Calculated properties

| Compound | System | Functional | Remark | Electron affinity [eV] |
|---|---|---|---|---|
| double perovskite RuHoSr2O6 | (10-1) surface plane, O-terminated, with O and O beneath, from the bulk band edges | HSE06 | 4f levels left out | 4.01 |